Calculated properties

| formula | space group | system | functional | remark | result |
|---|---|---|---|---|---|
| Al₅Co₄Ti | No. 123 | - | r²SCAN+rVV10 | - | density of states within about 0.4 eV of the Fermi level 0.466 states/eV per atom |
| Ti₄SiN₃ | No. 194 | Sn-on-Si substitution, 25% Sn substitution | DFT (LDA) | - | density of states within about 0.4 eV of the Fermi level 0.473 states/eV per atom |
| V5Ga2Si | I4/mcm | Al substituting for Ga, 25% Al | DFT (LDA) | - | density of states within about 0.4 eV of the Fermi level 0.645 states/eV per atom |
| Pd12InSb3 | P4/mmm | Sn substituting for Sb (site 1 of 2), 1 in 6 | DFT-PBEsol | - | density of states within about 0.4 eV of the Fermi level 0.394 states/eV per atom |
| Co₃FeY₂Si₄ | No. 115 | Rh-on-Co substitution (site 2 of 3), sublattice concentration 1/12 | DFT-r2SCAN | - | density of states within about 0.4 eV of the Fermi level 0.493 states/eV per atom |
| In₂NiTe₄ | No. 82 | neutral Te-on-In antisite (site 1 of 2), 35-site supercell | AM05 | - | density of states within about 0.4 eV of the Fermi level 0.703 states/eV per atom |
| MgWRh6 | P4/mmm | - | rev-vdW-DF2 | - | density of states within about 0.4 eV of the Fermi level 0.847 states/eV per atom |
| MoW₄Nb | No. 12 | Ta-on-W substitution (next to 2 Mo, 1 Nb and 5 W), sublattice concentration 1/24 | DFT-HSE06 | doubtful | density of states within about 0.4 eV of the Fermi level 0.359 states/eV per atom |
| Al₃Co₄Sc | No. 123 | neutral Al vacancy (site 3 of 3), 32-site supercell | DFT-r2SCAN | - | density of states within about 0.4 eV of the Fermi level 0.346 states/eV per atom |
| WNb₂Hf₂C₅ | No. 160 | N-on-C substitution (next to 3 Hf and 3 W), sublattice concentration 1/20 | r²SCAN+D3(BJ)-ATM | - | density of states within about 0.4 eV of the Fermi level 0.267 states/eV per atom |
| AlZr₃C₂ MAX phase | - | Cl-on-C substitution, sublattice concentration 1/12 | DFT (LDA) | - | density of states within about 0.4 eV of the Fermi level 0.355 states/eV per atom |
| YZrPSe | R3m | neutral P vacancy, 28-atom cell | DFT-r2SCAN | - | density of states within about 0.4 eV of the Fermi level 0.462 states/eV per atom |
| ZrTiPd | P4/nmm | - | TASK | - | density of states within about 0.4 eV of the Fermi level 0.686 states/eV per atom |
| SrCaN4 | C2 | - | DFT-PBEsol | - | density of states within about 0.4 eV of the Fermi level 0.445 states/eV per atom; shear modulus (Hill average) 35.38 GPa; Young's modulus (Hill average) 90.80 GPa; Poisson's ratio (Hill average) 0.283 |
| In₂ZnAg₉ | No. 123 | - | DFT-r2SCAN | - | density of states within about 0.4 eV of the Fermi level 0.280 states/eV per atom |
| In₃AuPd₅ | No. 193 | neutral Pd vacancy (11-fold site), 36-site supercell | vdW-DF-C09 | - | density of states within about 0.4 eV of the Fermi level 0.357 states/eV per atom |
| AlNi₂Nb | No. 194 | Ga-on-Al substitution, sublattice concentration 1/8 | DFT-PBEsol | - | density of states within about 0.4 eV of the Fermi level 0.575 states/eV per atom |
| Al₃PdZr₂ | No. 166 | - | DFT (LDA) | - | density of states within about 0.4 eV of the Fermi level 0.867 states/eV per atom |
| TaSi₂ (tantalum disilicide) | No. 153 | Ru-on-Si substitution, sublattice concentration 1/18 | DFT-r2SCAN | - | density of states within about 0.4 eV of the Fermi level 0.358 states/eV per atom |
| TiMnGaC | P-6m2 | neutral Ti vacancy, 32-atom cell | HSE12 | - | density of states within about 0.4 eV of the Fermi level 0.309 states/eV per atom; spin polarisation near the Fermi level 17.62 %; net spin moment of the cell 22.48 μB; largest spin moment on one atom 3.271 μB |
| Au₃Pd₁₂Sb | No. 123 | neutral Au-on-Pd antisite (site 5 of 5), 32-site supercell | DFT-PBEsol | - | density of states within about 0.4 eV of the Fermi level 1.044 states/eV per atom |
| Hf₅ScC₆ | No. 12 | - | DFT-PBEsol | - | density of states within about 0.4 eV of the Fermi level 0.222 states/eV per atom; shear modulus (Hill average) 169.7 GPa; Young's modulus (Hill average) 409.6 GPa; Poisson's ratio (Hill average) 0.207; longitudinal speed of sound in a polycrystal 6.337 km/s; transverse speed of sound in a polycrystal 3.853 km/s |
| TaMoS3Se | Cm | Cl substituting for S (site 1 of 3), 1 in 18 | DFT-r2SCAN | - | density of states within about 0.4 eV of the Fermi level 0.428 states/eV per atom |
| Hf2Se3Te | P3m1 | - | r²SCAN+D3(BJ) | - | density of states within about 0.4 eV of the Fermi level 0.142 states/eV per atom |